Computed values

Compound	Symmetry	experimental value	Theory	Remark	Result
HfZr2Ge2	P4/mbm	-	DFT (r2SCAN)	-	bulk modulus 134 GPa
tetragonal Mn7GeN2	P4/mmm	-	DFT (r2SCAN)	-	maximum atomic magnetic moment μ_max 4.07 μ_B; magnetization 0.24 T; magnitude of the spin polarisation of the Fermi-level density of states 18 %; energy of the lowest non-ferromagnetic order relative to the ferromagnetic state -120 meV per magnetic atom
Mg3Ni4Al2	P-3m1	-	DFT (r2SCAN)	the magnetic order is undecided	magnetic moment per atom 0.00 Bohr magnetons per atom
monoclinic Na3HgF7	Cm	-	DFT (r2SCAN)	the magnetic order is undecided	magnetic moment per atom 0.18 Bohr magnetons per atom
Ag2ZnSiTe4	I-4	-	phonons at Γ and the response to a field (r²SCAN+rVV10)	-	ε_static as supplied to AMSET 11.1; effective energy of the polar optical phonons 21 meV
orthorhombic YCu2Sb2	Cmcm	-	r²SCAN+rVV10	-	ΔE_f -0.54 eV atom⁻¹
monoclinic CuMnInSe3	Cm	-	r²SCAN+rVV10 with independent particles and HSE06's gap	-	polarization anisotropy of the absorption onset 0.21 eV; ε_∞ (IPA) 7.60; absorption coefficient at 589 nm 7.39 per μm
monoclinic CdSb2S4	C2/m	-	hybrid DFT (HSE06)	-	volume per atom 26.8 Å^3/atom
Ti5Ru	P4/mmm	-	DFT (r2SCAN)	-	shear modulus 61 GPa; modulus of elasticity in tension 159 GPa
tetragonal LaNbSi3	I4mm	-	anisotropic Eliashberg theory in r²SCAN	-	Tc within anisotropic Migdal-Eliashberg theory at the r2SCAN level 10.8 K
cubic CuNi4Se8	F-43m	-	DFT (r2SCAN)	-	ΔE_f -0.32 eV atom⁻¹
trigonal CaAs2O6	P-31m	-	r²SCAN+rVV10	-	shear modulus 75 GPa; modulus of elasticity in tension 190 GPa
Th2S3-type Ti2O3	-	Ti2O3 (R-3c): linear thermal expansion coefficient 26 10⁻⁶/K (along c, 283 to 333 K)	DFT (r2SCAN)	-	degree of cancellation of the positive thermal expansivity contribution by negative-γ phonon modes at T = 300 K (r2SCAN meta-GGA) 0.00 %; direction-averaged CLTE at 300 K (full QHA with r2SCAN) 7.7 ppm/°C; average αK_T from 300 to 1000 K calculated with r²SCAN 6.85 MPa/K
monoclinic Ba2Sn3O8	C2/m	-	the Bethe-Salpeter equation for an X-ray absorption spectrum (on r²SCAN's bands)	at one of O's 3 sites	X-ray absorption cross section at the first maximum of the oxygen K edge from the Bethe–Salpeter equation 1.32 Mb
tetragonal Cs2PtI4	P4/mmm	-	r²SCAN+rVV10	-	conduction-band density of states effective mass 1.07 mₑ; m*_DOS,h 6.91 mₑ; minimum interband spacing to the next-higher band over near-edge electron states 2.89 eV; electron effective mass in the lightest direction 0.46 mₑ; largest principal value of the conduction-band effective mass tensor 7.11 mₑ; energy separation between the CBM and the opposite-spin conduction band edge 0.00 eV
hexagonal EuYSi4N7 (11-20) surface	P63mc	-	DFT (r2SCAN)	-	surface energy 1.83 J/m^2